When the (110) face of OTa (Pm-3m) (film 9.9 angstroms in thickness) is calculated with HSE06 (remark: doubtful: it includes the strain energy of another functional's geometry), the surface energy is 2.95 J/m2.

We ran r2SCAN on the (100) face of Co2GaY2 (Cmmm) (film 5.6 angstroms in thickness) (remark: doubtful) and found that its surface energy is 1.46 J/m2.

When the (11-20) face of MnO6PbTe (P312) (film 10.2 angstroms in thickness) is calculated with r2SCAN+rVV10 (remark: not the ground state; doubtful: it includes the strain energy of another functional's geometry), the surface energy is 1.30 J/m2.

When the (110) face of Br6CrCs2K (Fm-3m) (film 11.8 angstroms in thickness) is calculated with r2SCAN+rVV10 (remark: doubtful: it includes the strain energy of another functional's geometry), the surface energy is 0.26 J/m2.

We ran PET-OMat-S (machine-learned potential) on the (10-10) face of MAX-phase GaNTi2 (film 12.9 angstroms in thickness) and found that its surface energy is 2.31 J/m2.

We ran r2SCAN on the (001) face of RhSb (Pnma) (film 12.6 angstroms in thickness) and found that its surface energy is 1.02 J/m2.

When the (100) face of HI2K (I4/mcm) (film 7.9 angstroms in thickness) is calculated with LDA, the surface energy is 0.21 J/m2.

When the (001) surface of Au3Cu2 (Immm) (15.0 Å film) is calculated with PBEsol, the surface energy is 1.33 J/m2. In the lab, Cu0.4Au0.6 (alloy) shows a mean surface energy of 0.91 J/m² (1123 K).